Simulation summary

compound; system; theory; remark; energy relative to the wurtzite phase [meV per formula unit]
layered hexagonal AlN alloyed with Ga and Lu (16.7% and 16.7% of the cation sublattice, respectively), flat layers imposed; 0 GPa, Al32Ga8Lu8N48 quasirandom supercell, single configuration; r²SCAN+rVV10; not checked against measurements; 237.1
gallium-doped rocksalt ZnO, dopant site fraction 4.17%, compensating cation-vacancy site fraction 2.08%; 0 GPa, Zn45Ga2O48 quasirandom supercell, single configuration; PBEsol; the same calculation in r2SCAN+rVV10 missed its lab check; 194.4
Cr-doped layered hexagonal GaN (8.33% of cation sites, layers held flat); 0 GPa, Ga44Cr4N48 quasirandom supercell, single configuration; HSE06 on r²SCAN+rVV10 geometries; not checked against measurements; 403.4
(Mg, Zr)-codoped AlN in the rocksalt structure (25% and 25% of cation sites, respectively); 0 GPa, Al24Mg12Zr12N48 quasirandom supercell, single configuration; r²SCAN; the same calculation in r2SCAN+rVV10 missed its lab check; 162.7
rock salt AlN with Y on 25% of the cation sites; stress-free, one quasi-random Al36Y12N48 cell; r²SCAN+rVV10; this method missed its lab check; 242.2
zinc blende GaN with Be on 12.5% of the cation sites and Hf on 12.5% of the cation sites; stress-free, one quasi-random Ga36Be6Hf6N48 cell; r²SCAN+rVV10; not checked against measurements; 5.5
Zn0.67Mg0.33O:Zr with compensating cation vacancies, layered hexagonal with the layers fixed flat, cation-site fractions 2.08% Zr and 2.08% vacant; 0 GPa, Zn30Mg16ZrO48 quasirandom supercell, single configuration; r²SCAN; not checked against measurements; 28.3
rocksalt (RS) Al0.75Sc0.25N supercell with substitutional doping of 4.17 Hf per 100 cations and 4.17 C per 100 anions; 0 GPa, Al34Sc12Hf2C2N46 quasirandom supercell, single configuration; LDA; the same calculation in r2SCAN+rVV10 missed its lab check; 54.2
zinc-blende-type AlN alloyed with Be and Ge at cation fractions of 25% and 25%, respectively; 0 GPa, Al24Be12Ge12N48 quasirandom supercell, single configuration; HSE06 on r²SCAN+rVV10 geometries; not checked against measurements; 19.2
Co-doped layered hexagonal ZnO (8.33% of cation sites, layers held flat); 0 GPa, Zn44Co4O48 quasirandom supercell, single configuration; LDA; "not checked against measurements; a structure has almost no gap, so the k-mesh may be too coarse"; 121.1
(Sr, Si)-codoped AlN in the rocksalt structure (8.33% and 8.33% of cation sites, respectively); 0 GPa, Al40Sr4Si4N48 quasirandom supercell, single configuration; LDA; the same calculation in r2SCAN+rVV10 missed its lab check; 347.6
rock salt Al0.75Sc0.25N with C on 4.17% of the anion sites and O on 4.17% of the anion sites; 0 GPa, Al36Sc12C2N44O2 quasirandom supercell, single configuration; LDA; the same calculation in r2SCAN+rVV10 missed its lab check; 71.8
zinc blende AlN with Mg on 6.25% of the cation sites and W on 2.08% of the cation sites; stress-free, one quasi-random Al44Mg3WN48 cell; r²SCAN+rVV10; not checked against measurements; 40.2
layered hexagonal AlN alloyed with Zn and Ge (12.5% and 12.5% of the cation sublattice, respectively), flat layers imposed; 0 GPa, Al36Zn6Ge6N48 quasirandom supercell, single configuration; LDA; not checked against measurements; 266.3
zinc-blende-type AlN alloyed with B and Gd at cation fractions of 8.33% and 8.33%, respectively; 0 GPa, Al40B4Gd4N48 quasirandom supercell, single configuration; LDA; not checked against measurements; 44.7
layered hexagonal (held flat) GaN with Sr on 25% of the cation sites and Ti on 25% of the cation sites; stress-free, one quasi-random Ga24Sr12Ti12N48 cell; PBEsol; not checked against measurements; 247.0
(In, La)-codoped AlN in the rocksalt structure (8.33% and 8.33% of cation sites, respectively); 0 GPa, Al40In4La4N48 quasirandom supercell, single configuration; PBEsol; the same calculation in r2SCAN+rVV10 missed its lab check; 405.3
layered hexagonal AlN alloyed with Ga and Gd (8.33% and 8.33% of the cation sublattice, respectively), flat layers imposed; 0 GPa, Al40Ga4Gd4N48 quasirandom supercell, single configuration; LDA; not checked against measurements; 224.9
(Ca, Nb)-codoped GaN in the rocksalt structure (16.7% and 8.33% of cation sites, respectively); 0 GPa, Ga36Ca8Nb4N48 quasirandom supercell, single configuration; r²SCAN+rVV10; this method missed its lab check; 467.3
(Mg, Mo)-codoped AlN in the rocksalt structure (37.5% and 12.5% of cation sites, respectively); 0 GPa, Al24Mg18Mo6N48 quasirandom supercell, single configuration; PBEsol; "the same calculation in r2SCAN+rVV10 missed its lab check; an electronic state is unsure; a structure has almost no gap, so the k-mesh may be too coarse"; -59.4
layered hexagonal GaN alloyed with Zn and Sn (8.33% and 8.33% of the cation sublattice, respectively), flat layers imposed; 0 GPa, Ga40Zn4Sn4N48 quasirandom supercell, single configuration; HSE06 on r²SCAN+rVV10 geometries; not checked against measurements; 424.0
zinc-blende-type AlN alloyed with Sr and Ti at cation fractions of 4.17% and 4.17%, respectively; 0 GPa, Al44Sr2Ti2N48 quasirandom supercell, single configuration; r²SCAN; not checked against measurements; 71.2
layered hexagonal ZnO alloyed with Na and Sc (8.33% and 8.33% of the cation sublattice, respectively), flat layers imposed; 0 GPa, Zn40Na4Sc4O48 quasirandom supercell, single configuration; r²SCAN; not checked against measurements; 58.6
Zn0.67Mg0.33O:Sc with compensating cation vacancies, layered hexagonal with the layers fixed flat, cation-site fractions 12.5% Sc and 6.25% vacant; 0 GPa, Zn23Mg16Sc6O48 quasirandom supercell, single configuration; LDA; not checked against measurements; -14.3
(Mg, Hf)-codoped AlN in the rocksalt structure (25% and 25% of cation sites, respectively); 0 GPa, Al24Mg12Hf12N48 quasirandom supercell, single configuration; PBEsol; the same calculation in r2SCAN+rVV10 missed its lab check; 31.0
zinc blende GaN with Li on 4.17% of the cation sites and Ti on 8.33% of the cation sites; stress-free, one quasi-random Ga42Ti4Li2N48 cell; LDA; not checked against measurements; 39.6
rock salt-type Zn0.67Mg0.33O:Sr (4.17% of cations); 0 GPa, Zn30Mg16Sr2O48 quasirandom supercell, single configuration; r²SCAN+rVV10; this method missed its lab check; 34.2
zinc blende GaN with Zn on 4.17% of the cation sites and Sn on 4.17% of the cation sites; stress-free, one quasi-random Ga44Zn2Sn2N48 cell; PBEsol; not checked against measurements; 18.1
(Zn, W)-codoped GaN in the rocksalt structure (6.25% and 2.08% of cation sites, respectively); 0 GPa, Ga44Zn3WN48 quasirandom supercell, single configuration; PBEsol; the same calculation in r2SCAN+rVV10 missed its lab check; 789.0
(Mg, W)-codoped AlN in the rocksalt structure (37.5% and 12.5% of cation sites, respectively); 0 GPa, Al24Mg18W6N48 quasirandom supercell, single configuration; LDA; the same calculation in r2SCAN+rVV10 missed its lab check; -113.1
(Mg, Sn)-codoped GaN in the rocksalt structure (12.5% and 12.5% of cation sites, respectively); 0 GPa, Ga36Mg6Sn6N48 quasirandom supercell, single configuration; HSE06 on r²SCAN+rVV10 geometries; the same calculation in r2SCAN+rVV10 missed its lab check; 690.2
zinc-blende-type Al0.67Sc0.33N alloyed with Mg and Hf at cation fractions of 4.17% and 4.17%, respectively; 0 GPa, Al28Sc16Hf2Mg2N48 quasirandom supercell, single configuration; r²SCAN; not checked against measurements; 119.6